Calculated properties

La₅Sc₄Sn₄ (space group I4/m, No. 87) was studied in r²SCAN, where its field gradient Vzz (Sc) equals -1.54 ×10²¹ V/m², its field gradient's asymmetry (Sc) equals 0.16, its quadrupole coupling size (Sc) equals 8.21 MHz, its highest NQR line (Sc) equals 1.76 MHz, its field gradient Vzz (Sn) equals -3.62 ×10²¹ V/m² and its field gradient's asymmetry (Sn) equals 0.96.

RbNa(SH)2 (space group I4/m) was studied in r²SCAN, where its field gradient Vzz (S) equals 17.3 ×10²¹ V/m², its field gradient's asymmetry (S) equals 0.05, its quadrupole coupling size (S) equals 29.1 MHz and its highest NQR line (S) equals 14.6 MHz.